(0 0 1) chalcopyrite magnesium germanium phosphide surface; r2SCAN+rVV10; surface energy per unit area 1.08 J/m^2
(1 0 0) Ca4Ir6O19 surface (I23); RPBE; DFT-RPBE adsorption energy E_ads of H -1.19 eV; RPBE-calculated adsorption energy E_ads for CH3 0.06 eV; H adsorption energy minus CH3 adsorption energy (RPBE) -1.24 eV
TiW3 (Immm); DFT (r2SCAN); surface energy γ of the lowest-energy face in its most stable termination 2.37 J/m^2
Y2MgTe4 (R-3m); r2SCAN+rVV10; volume per atom 32.1 Å³/atom
SrMg2O3 (Immm); PBE0; calculated direct band gap 5.72 eV; ρ 4.19 g cm⁻³; formation energy with respect to competing phases 71 meV atom⁻¹
Ge2Te3 (C2/m); hybrid DFT (HSE06); calculated band gap 1.26 eV
Hf2Al4C5 (R-3m), interstitial Ga; DFT (r2SCAN) (remark: with one Al atom pushed out of its site, with the framework broken); Ga binding energy (one added atom) -1.34 eV
La3Si6N11 (P4bm), (110) surface; band alignment in G0W0 (on r2SCAN's bands) (remark: a learned potential puts a cut that couldn't be used 0.34 J/m² lower); ionization energy (G0W0) 4.41 eV; EA (G0W0) -0.57 eV
ZnAlPS (R3m), substitutional vanadium impurity at the Al site; r2SCAN, against HSE06's band edges; donor ionization energy ΔE_D from the conduction band edge 2.39 eV; E_A − E_V 2.50 eV; depth of the deepest CTL from the closest band edge 0.62 eV
(0001) platinum sesquisulfide surface (R-3m); RPBE (remark: on (0001), nearest to S); RPBE energy of CO2 fragments coadsorbed on neighboring sites 2.32 eV
BaGa2B2O7 (Cmcm); hybrid DFT (HSE06); calculated direct band gap 6.02 eV; calculated SOC-corrected band gap 5.99 eV; ρ 4.55 g cm⁻³; formation energy with respect to competing phases -7 meV atom⁻¹
BaCa2Ti2O7 (I4/mmm); r2SCAN+rVV10; heat of formation -3.45 eV/atom
HoRh4Si2 (Pnma); DFT (r2SCAN); ρ 10.23 g cm⁻³; formation energy with respect to competing phases -11 meV atom⁻¹; electronic DOS g(E_F) 0.36 per eV per atom
ScTi2PtN (I4/mcm); DFT (r2SCAN); shear modulus G 100 GPa; E-modulus 255 GPa
Lu2ZrO5 (Cmcm); DFT (r2SCAN); elongation of the Wulff shape 1.11; flatness of the minimum-surface-energy crystal shape 1.17; surface area fraction of the dominant form on the equilibrium crystal shape 46 %; mean specific surface energy of the Wulff polyhedron 1.08 J/m^2; formation energy E_f of 5 nm NPs -3.654 eV/atom; sphericity (Wulff construction) 0.869
Dy2ZnS4 (Pnma); the study of doping limits (r2SCAN+rVV10, against HSE06's band edges); depth of the n-type pinning level below the bottom of the conduction band 0.33 eV; p-type pinning energy relative to the VBM 0.52 eV; higher of the two doping limits, each measured into the gap from its band edge 0.52 eV
ordered Mg0.75Zn0.25O (Cm), point defect Fe_{i}; the study of a defect in DD-RSH-CAM (with r2SCAN's lattice and size correction); depth of the deepest CTL from the closest band edge (DD-RSH-CAM functional) 2.52 eV
(0 1 0) Pd6P surface (P2_1/c); DFT (r2SCAN); work function 4.91 eV
Zr4NbGa3 (I4/mcm); DFT (r2SCAN); heat of formation -0.58 eV/atom
ZnNiTe3O8 (C2); hybrid DFT (HSE06); calculated direct band gap 4.58 eV; ρ 5.54 g cm⁻³; formation energy with respect to competing phases 2 meV atom⁻¹
(11-21) AlB2-type lutetium diboride surface; DFT (r2SCAN); work function 3.07 eV
vanadium arsenide (Cmcm); DFT (r2SCAN); bulk elastic modulus 108 GPa
DyAgSi (P-62m); DFT (r2SCAN); volume per atom 19.8 Å³/atom
BiGaSe3 (Ama2); r2SCAN+rVV10; net magnetization 0.00 μB/atom
(1 1 0) Mn2VGe surface (Fm-3m); RPBE (remark: relaxed again to a volume 11% smaller than its try's); DFT-RPBE adsorption energy E_ads of H -0.78 eV; RPBE-calculated adsorption energy E_ads for CO -1.72 eV; H adsorption energy minus CO adsorption energy (RPBE) 0.94 eV
Cs4MnF6 (R-3c); r2SCAN+U; volume per atom 22.8 Å³/atom
(1 0 -1) Ca13Al14 surface (C2/m); DFT (r2SCAN); work function 2.71 eV
K2Pb2Ge2O7 (P-3); DFT (r2SCAN); ρ 5.41 g cm⁻³; formation energy with respect to competing phases -40 meV atom⁻¹; cohesive energy per atom 4.42 eV/atom
Ti2ZnO (Cmcm), (150) surface; DFT (r2SCAN); work function 3.41 eV
Sc2Ru (I4/mmm); DFT (r2SCAN); shear modulus G 50 GPa; E-modulus 125 GPa
La4Nd4O7S4 (Cm); DFT (r2SCAN); volume per atom 20.3 Å³/atom
potassium tetraselenotungstate (Pnma); r2SCAN+rVV10; net magnetization 0.00 μB/atom